Within SevenNet-0 (machine-learned potential), ZnCdSSe in Pm is found to have an energy of mixing from Zn2SSe and Cd2SSe in the R3m structure of 13.60 meV/atom.